DFT results

Formula, Space group, Theory, Remark, Orientationally averaged effective hole mass (harmonic average) [mₑ]
NaAlPo2, I4/mcm, LDA, doubtful, 0.606
AlB4N5, R3m, LAK, -, 0.925